DFT results

NaCl-type LuS by DFT-r2SCAN → Lu 5d projected DOS at the Fermi level (states/eV per Lu atom) 0.65, Lu 4f projected DOS at the Fermi level (states/eV per Lu atom) 0.003, S 3p projected DOS at the Fermi level (states/eV per S atom) 0.075
cubic Fr₂KLuCl₆ [No. 225] by r²SCAN+rVV10 → average volume of francium atoms by Bader partitioning 45.4 Å³, average volume of potassium atoms by Bader partitioning 18.9 Å³, average volume of lutetium atoms by Bader partitioning 12.9 Å³, average volume of chlorine atoms by Bader partitioning 35.0 Å³
tetragonal HfPdGa₂ [No. 123] by DFT-r2SCAN → average Bader charge of Hf 1.53 e, average Bader charge of Pd -0.98 e, average Bader charge of Ga -0.27 e
tetragonal KIrPtGe₂ [No. 119] by DFT-r2SCAN → electric field gradient V_zz at K -1.11 ×10²¹ V/m², (V_xx − V_yy)/V_zz at the K site 0.00, magnitude of the K quadrupole coupling constant 1.62 MHz, highest NQR transition frequency for K 0.808 MHz, electric field gradient V_zz at Ge 5.29 ×10²¹ V/m², (V_xx − V_yy)/V_zz at the Ge site 0.58
monoclinic Pt₈Zn₂Al [No. 12] by DFT-r2SCAN → ε_2 at 0.5 eV excluding the intraband (Drude) term 89, ε_2 at 0.75 eV excluding the intraband (Drude) term 64, ε_2 at 1 eV excluding the intraband (Drude) term 50, ε_2 at 1.25 eV excluding the intraband (Drude) term 46, ε_2 at 1.5 eV excluding the intraband (Drude) term 39, ε_2 at 2 eV excluding the intraband (Drude) term 27
tetragonal Ni₂Sc₃B₂N₃ [No. 139] by DFT-r2SCAN → Ni 3d projected DOS at the Fermi level (states/eV per Ni atom) 0.56, Sc 3d projected DOS at the Fermi level (states/eV per Sc atom) 0.33, B 2p projected DOS at the Fermi level (states/eV per B atom) 0.21, N 2p projected DOS at the Fermi level (states/eV per N atom) 0.066
trigonal Cs₃CaNp₂O₉ [No. 156] by r²SCAN+U → electric field gradient V_zz at Ca -0.34 ×10²¹ V/m², (V_xx − V_yy)/V_zz at the Ca site 0.00, magnitude of the Ca quadrupole coupling constant 0.335 MHz, highest NQR transition frequency for Ca 0.072 MHz
monoclinic Y₆Ge₂AsTe₃ [No. 12] by r²SCAN+rVV10 → C44 71.0 GPa, C55 41.4 GPa, C66 35.8 GPa, C15 16.3 GPa, C25 -8.3 GPa, C35 -6.2 GPa